Calculated properties

Task: estimate the HSE result for tetragonal CuGeP2(110) surface (space group I-42d) (5.6 Å thin film).
Answer: calculated band gap 0.0 eV

Q: What does DFT-LDA give for rhombohedral ordered GaSe0.5S0.5 (space group R3m)?
A: The calculated band gap is 1.1 eV.

Q: What does optB86b-vdW give for hexagonal SrPdSb (space group P-6m2)?
A: The calculated band gap is 0.0 eV.

Q: What does vdW-DF-cx give for tetragonal ordered RbCl0.8I0.2(110) surface (space group I4/mmm) (10.1 Å thin film)?
A: The calculated band gap is 3.9 eV.

Q: What does r²SCAN give for hexagonal Sr6ZnBi2 (space group P-62m)?
A: The calculated band gap is 0.0 eV.

Q: What does r²SCAN+D3(BJ) give for the (010) surface of In4AlN5 (space group Cm) (6.9 Å film)?
A: The calculated band gap is 0.9 eV.

Task: estimate the DFT-LDA result for rhombohedral MgZn3Se3Te (space group R3m).
Answer: calculated band gap 0.5 eV

Task: estimate the DFT-LDA result for the (010) surface of RbKC2 (space group Pnma) (5.7 Å film).
Answer: calculated band gap 2.6 eV

Q: What does DFT-LDA give for Tl2HgSiSe4 (space group I-42m)?
A: The calculated band gap is 0.7 eV.

Q: What does HSE12s+SOC give for tetragonal Sc3RhAu2(110) surface (space group P4/mmm) (9.3 Å thin film)?
A: The calculated band gap is 0.0 eV.

Task: estimate the HSE result for a (100) film of Fr2SnI4 (about 12 Å thick (on the ordered crystal's own axes)).
Answer: calculated band gap 1.9 eV

Q: What does HSE give for monoclinic Ag5Al6(100) surface (space group C2/m) (9.3 Å thin film)?
A: The calculated band gap is 0.0 eV.